Computed values

- α-germanium, Ta(Ge) center, charge state -1, 2 unpaired electrons, free-carrier scattering neglected, defect concentration 1 × 10²⁰ cm⁻³: PBEsol (partly with r2SCAN force constants) + T-matrix and Boltzmann transport (remark: the same calculation in r2SCAN missed its lab check on dopants that give free carriers; leaves out scattering by the defect's spin or reorientation; from a small supercell, whose images affect the defect strongly; the host's gap nearly or wholly closes in this functional; sensitive to a small gap between the defect's levels) mean inverse phonon lifetime at 0.5 THz from the defect mass difference alone 0.034 ns⁻¹, mean inverse phonon lifetime at 1 THz from the defect mass difference alone 0.86 ns⁻¹, mean inverse phonon lifetime at 1.5 THz from the defect mass difference alone 21 ns⁻¹, mean inverse phonon lifetime at 2 THz from the defect mass difference alone 39 ns⁻¹, mean inverse phonon lifetime at 3 THz from the defect mass difference alone 19 ns⁻¹, mean inverse phonon lifetime at 4 THz from the defect mass difference alone 13 ns⁻¹
- rutile SnO2 [P42/mnm], Ca on Sn's site, charge -2, no free-carrier scattering, 1e20 defects/cm³: HSE06 (partly with r2SCAN force constants) + T-matrix and Boltzmann transport (remark: the same calculation in r2SCAN missed its lab check on dopants that give free carriers) mean inverse phonon lifetime at 1.5 THz from the defect mass difference alone 0.32 ns⁻¹, mean inverse phonon lifetime at 2 THz from the defect mass difference alone 1.0 ns⁻¹, mean inverse phonon lifetime at 3 THz from the defect mass difference alone 6.0 ns⁻¹, mean inverse phonon lifetime at 4 THz from the defect mass difference alone 24 ns⁻¹, mean inverse phonon lifetime at 6 THz from the defect mass difference alone 53 ns⁻¹, mean inverse phonon lifetime at 8 THz from the defect mass difference alone 33 ns⁻¹
- B3 aluminum monophosphide, Ga(Al) center, uncharged defects, concentration 1×10^20 cm^-3: PBEsol (partly with r2SCAN force constants) + T-matrix and Boltzmann transport (remark: the same calculation in r2SCAN missed its lab check) mean inverse phonon lifetime at 1 THz from the defect mass difference alone 0.12 ns⁻¹, mean inverse phonon lifetime at 1.5 THz from the defect mass difference alone 0.82 ns⁻¹, mean inverse phonon lifetime at 2 THz from the defect mass difference alone 4.3 ns⁻¹, mean inverse phonon lifetime at 3 THz from the defect mass difference alone 78 ns⁻¹, mean inverse phonon lifetime at 4 THz from the defect mass difference alone 43 ns⁻¹, mean inverse phonon lifetime at 6 THz from the defect mass difference alone 27 ns⁻¹
- zinc-blende BP [F-43m], C on B's site, neutral, 1 unpaired electron, 1e20 defects/cm³: r2SCAN + T-matrix and Boltzmann transport (remark: this method missed its lab check; leaves out scattering by the defect's spin or reorientation; sensitive to a small gap between the defect's levels) mean inverse phonon lifetime at 1.5 THz from the defect mass difference alone 5.1e-05 ns⁻¹, mean inverse phonon lifetime at 2 THz from the defect mass difference alone 0.00016 ns⁻¹, mean inverse phonon lifetime at 3 THz from the defect mass difference alone 0.00087 ns⁻¹, mean inverse phonon lifetime at 4 THz from the defect mass difference alone 0.0030 ns⁻¹, mean inverse phonon lifetime at 6 THz from the defect mass difference alone 0.022 ns⁻¹, mean inverse phonon lifetime at 8 THz from the defect mass difference alone 0.097 ns⁻¹
- cubic diamond (carbon), B(C) center, q = -1, n_def = 1 × 10²⁰ cm⁻³, no scattering by free carriers: HSE06 (partly with r2SCAN force constants) + T-matrix and Boltzmann transport (remark: the same calculation in r2SCAN missed its lab check on dopants that give free carriers) mean inverse phonon lifetime at 4 THz from the defect mass difference alone 0.00040 ns⁻¹, mean inverse phonon lifetime at 6 THz from the defect mass difference alone 0.0021 ns⁻¹, mean inverse phonon lifetime at 8 THz from the defect mass difference alone 0.0070 ns⁻¹, mean inverse phonon lifetime at 12 THz from the defect mass difference alone 0.042 ns⁻¹, mean inverse phonon lifetime at 16 THz from the defect mass difference alone 0.20 ns⁻¹, mean inverse phonon lifetime at 24 THz from the defect mass difference alone 0.95 ns⁻¹
- wurtzite zinc monoxide [P63mc], Ta(Zn) center, q = +3, n_def = 1 × 10²⁰ cm⁻³, no scattering by free carriers: r2SCAN + T-matrix and Boltzmann transport (remark: this method missed its lab check on dopants that give free carriers; the longest shear waves are probably too slow) mean inverse phonon lifetime at 0.5 THz from the defect mass difference alone 0.042 ns⁻¹, mean inverse phonon lifetime at 1 THz from the defect mass difference alone 0.80 ns⁻¹
- alpha-gallium mononitride, F(N) center, uncharged, F shifted off its lattice site, akin to an interstitial next to a vacancy, 1E20 defects per cm³: PBEsol (partly with r2SCAN force constants) + T-matrix and Boltzmann transport (remark: the same calculation in r2SCAN missed its lab check) mean inverse phonon lifetime at 1 THz from the defect mass difference alone 0.00024 ns⁻¹, mean inverse phonon lifetime at 1.5 THz from the defect mass difference alone 0.0012 ns⁻¹, mean inverse phonon lifetime at 2 THz from the defect mass difference alone 0.0038 ns⁻¹, mean inverse phonon lifetime at 3 THz from the defect mass difference alone 0.020 ns⁻¹, mean inverse phonon lifetime at 4 THz from the defect mass difference alone 0.084 ns⁻¹, mean inverse phonon lifetime at 6 THz from the defect mass difference alone 0.099 ns⁻¹
- monoclinic HfO2 [P21/c], Si on Hf's site, neutral, Si relaxed off the site, 1e20 defects/cm³: r2SCAN + T-matrix and Boltzmann transport (remark: this method missed its lab check; the host's anharmonic force constants fit less well than usual) mean inverse phonon lifetime at 1.5 THz from the defect mass difference alone 0.72 ns⁻¹, mean inverse phonon lifetime at 2 THz from the defect mass difference alone 2.2 ns⁻¹, mean inverse phonon lifetime at 3 THz from the defect mass difference alone 13 ns⁻¹, mean inverse phonon lifetime at 4 THz from the defect mass difference alone 37 ns⁻¹, mean inverse phonon lifetime at 6 THz from the defect mass difference alone 51 ns⁻¹, mean inverse phonon lifetime at 8 THz from the defect mass difference alone 19 ns⁻¹
- wurtzite indium mononitride [P63mc], P(N) center, uncharged defects, concentration 1×10^20 cm^-3: HSE06 (partly with r2SCAN force constants) + T-matrix and Boltzmann transport (remark: the same calculation in r2SCAN missed its lab check) mean inverse phonon lifetime at 0.5 THz from the defect mass difference alone 0.00039 ns⁻¹, mean inverse phonon lifetime at 1 THz from the defect mass difference alone 0.0061 ns⁻¹, mean inverse phonon lifetime at 1.5 THz from the defect mass difference alone 0.031 ns⁻¹, mean inverse phonon lifetime at 2 THz from the defect mass difference alone 0.10 ns⁻¹, mean inverse phonon lifetime at 3 THz from the defect mass difference alone 0.76 ns⁻¹, mean inverse phonon lifetime at 4 THz from the defect mass difference alone 0.50 ns⁻¹
- 4H-carborundum, Zr(C) center, 4H phase, Zr displaced from the quasi-cubic C site on relaxation, +2 charge state, 1×10²⁰ defects per cm³, without phonon-electron scattering: PBEsol (partly with r2SCAN force constants) + T-matrix and Boltzmann transport (remark: the same calculation in r2SCAN missed its lab check on dopants that give free carriers; from a small supercell, whose images affect the defect strongly) mean inverse phonon lifetime at 2 THz from the defect mass difference alone 0.81 ns⁻¹, mean inverse phonon lifetime at 3 THz from the defect mass difference alone 5.9 ns⁻¹, mean inverse phonon lifetime at 4 THz from the defect mass difference alone 35 ns⁻¹, mean inverse phonon lifetime at 6 THz from the defect mass difference alone 310 ns⁻¹, mean inverse phonon lifetime at 8 THz from the defect mass difference alone 78 ns⁻¹, mean inverse phonon lifetime at 12 THz from the defect mass difference alone 72 ns⁻¹
- β-trisilicon tetranitride, Fe(Si) center, charge state -2, 4 unpaired electrons, free-carrier scattering neglected, defect concentration 1 × 10²⁰ cm⁻³: HSE06 (partly with r2SCAN force constants) + T-matrix and Boltzmann transport (remark: the same calculation in r2SCAN missed its lab check on dopants that give free carriers; leaves out scattering by the defect's spin or reorientation; this method makes the pure crystal's conductivity far too high) mean inverse phonon lifetime at 2 THz from the defect mass difference alone 0.14 ns⁻¹, mean inverse phonon lifetime at 3 THz from the defect mass difference alone 1.0 ns⁻¹, mean inverse phonon lifetime at 4 THz from the defect mass difference alone 2.9 ns⁻¹, mean inverse phonon lifetime at 6 THz from the defect mass difference alone 29 ns⁻¹, mean inverse phonon lifetime at 8 THz from the defect mass difference alone 45 ns⁻¹, mean inverse phonon lifetime at 12 THz from the defect mass difference alone 34 ns⁻¹
- cubic indium monoarsenide [F-43m], Se(As) center, q = +1, n_def = 1 × 10²⁰ cm⁻³, no scattering by free carriers: PBEsol (partly with r2SCAN force constants) + T-matrix and Boltzmann transport (remark: the same calculation in r2SCAN missed its lab check on dopants that give free carriers; the host's gap nearly or wholly closes in this functional) mean inverse phonon lifetime at 0.5 THz from the defect mass difference alone 9.6e-05 ns⁻¹, mean inverse phonon lifetime at 1 THz from the defect mass difference alone 0.0030 ns⁻¹, mean inverse phonon lifetime at 1.5 THz from the defect mass difference alone 0.043 ns⁻¹, mean inverse phonon lifetime at 2 THz from the defect mass difference alone 0.026 ns⁻¹
- cubic gallium monoarsenide, Mo(Ga) center, charge state +1, 2 unpaired electrons, free-carrier scattering neglected, defect concentration 1 × 10²⁰ cm⁻³: HSE06 (partly with r2SCAN force constants) + T-matrix and Boltzmann transport (remark: the same calculation in r2SCAN missed its lab check on dopants that give free carriers; leaves out scattering by the defect's spin or reorientation; from a small supercell, whose images affect the defect strongly) mean inverse phonon lifetime at 0.5 THz from the defect mass difference alone 0.0015 ns⁻¹, mean inverse phonon lifetime at 1 THz from the defect mass difference alone 0.032 ns⁻¹, mean inverse phonon lifetime at 1.5 THz from the defect mass difference alone 0.28 ns⁻¹, mean inverse phonon lifetime at 2 THz from the defect mass difference alone 2.8 ns⁻¹, mean inverse phonon lifetime at 3 THz from the defect mass difference alone 4.3 ns⁻¹, mean inverse phonon lifetime at 4 THz from the defect mass difference alone 0.73 ns⁻¹
- ZnInGaO4 [R3m], Fe on In's site, ordered model, neutral, 5 unpaired electrons, 1e20 defects/cm³: r2SCAN + T-matrix and Boltzmann transport (remark: this method missed its lab check; leaves out scattering by the defect's spin or reorientation; the real, disordered material conducts heat much less well) mean inverse phonon lifetime at 0.5 THz from the defect mass difference alone 0.0040 ns⁻¹, mean inverse phonon lifetime at 1 THz from the defect mass difference alone 0.059 ns⁻¹, mean inverse phonon lifetime at 1.5 THz from the defect mass difference alone 0.31 ns⁻¹, mean inverse phonon lifetime at 2 THz from the defect mass difference alone 0.76 ns⁻¹, mean inverse phonon lifetime at 3 THz from the defect mass difference alone 11 ns⁻¹, mean inverse phonon lifetime at 4 THz from the defect mass difference alone 15 ns⁻¹
- wurtzite aluminium nitride [P63mc], As(Al) center, q = +2, n_def = 1 × 10²⁰ cm⁻³, no scattering by free carriers: PBEsol (partly with r2SCAN force constants) + T-matrix and Boltzmann transport (remark: the same calculation in r2SCAN missed its lab check on dopants that give free carriers) mean inverse phonon lifetime at 2 THz from the defect mass difference alone 0.51 ns⁻¹, mean inverse phonon lifetime at 3 THz from the defect mass difference alone 3.6 ns⁻¹, mean inverse phonon lifetime at 4 THz from the defect mass difference alone 20 ns⁻¹, mean inverse phonon lifetime at 6 THz from the defect mass difference alone 150 ns⁻¹, mean inverse phonon lifetime at 8 THz from the defect mass difference alone 60 ns⁻¹, mean inverse phonon lifetime at 12 THz from the defect mass difference alone 51 ns⁻¹
- zinc blende indium monophosphide, F(P) center, uncharged, F shifted off its lattice site, akin to an interstitial next to a vacancy, 1E20 defects per cm³: PBEsol (partly with r2SCAN force constants) + T-matrix and Boltzmann transport (remark: the same calculation in r2SCAN missed its lab check; rough, as an atom is too loosely held to be harmonic) mean inverse phonon lifetime at 0.5 THz from the defect mass difference alone 0.00064 ns⁻¹, mean inverse phonon lifetime at 1 THz from the defect mass difference alone 0.013 ns⁻¹, mean inverse phonon lifetime at 1.5 THz from the defect mass difference alone 0.14 ns⁻¹, mean inverse phonon lifetime at 2 THz from the defect mass difference alone 0.53 ns⁻¹, mean inverse phonon lifetime at 3 THz from the defect mass difference alone 0.071 ns⁻¹
- zinc blende gallium monophosphide, F(P) center, q = +2, F relaxed off-site, no electron–phonon scattering, defect density 1e20 cm⁻³: HSE06 (partly with r2SCAN force constants) + T-matrix and Boltzmann transport (remark: the same calculation in r2SCAN missed its lab check on dopants that give free carriers) mean inverse phonon lifetime at 0.5 THz from the defect mass difference alone 0.00026 ns⁻¹, mean inverse phonon lifetime at 1 THz from the defect mass difference alone 0.0043 ns⁻¹, mean inverse phonon lifetime at 1.5 THz from the defect mass difference alone 0.024 ns⁻¹, mean inverse phonon lifetime at 2 THz from the defect mass difference alone 0.095 ns⁻¹, mean inverse phonon lifetime at 3 THz from the defect mass difference alone 0.93 ns⁻¹
- zinc blende gallium(III) antimonide, B(Sb) center, q = -2, n_def = 1 × 10²⁰ cm⁻³, no scattering by free carriers: PBEsol (partly with r2SCAN force constants) + T-matrix and Boltzmann transport (remark: the same calculation in r2SCAN missed its lab check on dopants that give free carriers; the host's gap nearly or wholly closes in this functional) mean inverse phonon lifetime at 0.5 THz from the defect mass difference alone 0.053 ns⁻¹, mean inverse phonon lifetime at 1 THz from the defect mass difference alone 0.96 ns⁻¹, mean inverse phonon lifetime at 1.5 THz from the defect mass difference alone 8.8 ns⁻¹, mean inverse phonon lifetime at 2 THz from the defect mass difference alone 33 ns⁻¹, mean inverse phonon lifetime at 3 THz from the defect mass difference alone 18 ns⁻¹
- cubic boron monoarsenide, Se(As) center, q = +1, n_def = 1 × 10²⁰ cm⁻³, no scattering by free carriers: r2SCAN + T-matrix and Boltzmann transport (remark: this method missed its lab check on dopants that give free carriers) mean inverse phonon lifetime at 1.5 THz from the defect mass difference alone 0.00069 ns⁻¹, mean inverse phonon lifetime at 2 THz from the defect mass difference alone 0.0024 ns⁻¹, mean inverse phonon lifetime at 3 THz from the defect mass difference alone 0.016 ns⁻¹, mean inverse phonon lifetime at 4 THz from the defect mass difference alone 0.095 ns⁻¹, mean inverse phonon lifetime at 6 THz from the defect mass difference alone 0.60 ns⁻¹, mean inverse phonon lifetime at 8 THz from the defect mass difference alone 0.73 ns⁻¹
- rock salt magnesium monoxide, Be(Mg) center, 1×10²⁰ cm⁻³ neutral defects, Be displaced from the lattice site after relaxation: HSE06 (partly with r2SCAN force constants) + T-matrix and Boltzmann transport (remark: the same calculation in r2SCAN missed its lab check) mean inverse phonon lifetime at 2 THz from the defect mass difference alone 0.034 ns⁻¹, mean inverse phonon lifetime at 3 THz from the defect mass difference alone 0.17 ns⁻¹, mean inverse phonon lifetime at 4 THz from the defect mass difference alone 0.54 ns⁻¹, mean inverse phonon lifetime at 6 THz from the defect mass difference alone 2.7 ns⁻¹, mean inverse phonon lifetime at 8 THz from the defect mass difference alone 10 ns⁻¹, mean inverse phonon lifetime at 12 THz from the defect mass difference alone 17 ns⁻¹
- bixbyite In2O3 [Ia-3], C on O's site, charge +4, C relaxed off the site, like an interstitial beside a vacancy, no free-carrier scattering, 1e20 defects/cm³: PBEsol (partly with r2SCAN force constants) + T-matrix and Boltzmann transport (remark: the same calculation in r2SCAN missed its lab check on dopants that give free carriers; the change in the bonds probably reaches beyond the atoms calculated; rough, as an atom is too loosely held to be harmonic) mean inverse phonon lifetime at 0.5 THz from the defect mass difference alone 2e-05 ns⁻¹, mean inverse phonon lifetime at 1 THz from the defect mass difference alone 0.00031 ns⁻¹, mean inverse phonon lifetime at 1.5 THz from the defect mass difference alone 0.0015 ns⁻¹, mean inverse phonon lifetime at 2 THz from the defect mass difference alone 0.0046 ns⁻¹, mean inverse phonon lifetime at 3 THz from the defect mass difference alone 0.015 ns⁻¹, mean inverse phonon lifetime at 4 THz from the defect mass difference alone 0.018 ns⁻¹
- zinc-blende GeSi [F-43m], W on Si's site, ordered model, neutral, 2 unpaired electrons, 1e20 defects/cm³: r2SCAN + T-matrix and Boltzmann transport (remark: this method missed its lab check; leaves out scattering by the defect's spin or reorientation; the real, disordered material conducts heat much less well) mean inverse phonon lifetime at 0.5 THz from the defect mass difference alone 0.048 ns⁻¹, mean inverse phonon lifetime at 1 THz from the defect mass difference alone 1.0 ns⁻¹, mean inverse phonon lifetime at 1.5 THz from the defect mass difference alone 11 ns⁻¹, mean inverse phonon lifetime at 2 THz from the defect mass difference alone 140 ns⁻¹, mean inverse phonon lifetime at 3 THz from the defect mass difference alone 56 ns⁻¹, mean inverse phonon lifetime at 4 THz from the defect mass difference alone 37 ns⁻¹
- BN [F-43m], Zn on B's site, charge +1, 2 unpaired electrons, no free-carrier scattering, 1e20 defects/cm³: PBEsol (partly with r2SCAN force constants) + T-matrix and Boltzmann transport (remark: the same calculation in r2SCAN missed its lab check on dopants that give free carriers; leaves out scattering by the defect's spin or reorientation; rough, as its spin state depends on the k-points) mean inverse phonon lifetime at 3 THz from the defect mass difference alone 0.55 ns⁻¹, mean inverse phonon lifetime at 4 THz from the defect mass difference alone 2.2 ns⁻¹, mean inverse phonon lifetime at 6 THz from the defect mass difference alone 24 ns⁻¹, mean inverse phonon lifetime at 8 THz from the defect mass difference alone 300 ns⁻¹, mean inverse phonon lifetime at 12 THz from the defect mass difference alone 110 ns⁻¹, mean inverse phonon lifetime at 16 THz from the defect mass difference alone 68 ns⁻¹
- wurtzite beryllium monoxide [P63mc], Sb(Be) center, q = +1, n_def = 1 × 10²⁰ cm⁻³, no scattering by free carriers: r2SCAN + T-matrix and Boltzmann transport (remark: this method missed its lab check on dopants that give free carriers) mean inverse phonon lifetime at 3 THz from the defect mass difference alone 26 ns⁻¹, mean inverse phonon lifetime at 4 THz from the defect mass difference alone 430 ns⁻¹, mean inverse phonon lifetime at 6 THz from the defect mass difference alone 130 ns⁻¹, mean inverse phonon lifetime at 8 THz from the defect mass difference alone 56 ns⁻¹, mean inverse phonon lifetime at 12 THz from the defect mass difference alone 48 ns⁻¹, mean inverse phonon lifetime at 16 THz from the defect mass difference alone 58 ns⁻¹